First-principles data

With r2SCAN meta-GGA, we obtain for MnFeB2 [P21/m] a calculated bandgap energy of 0.00 eV. Calculations on TlAgTe3 [C2/c, no. 15] with HSE06 hybrid DFT yield a calculated bandgap energy of 0.96 eV.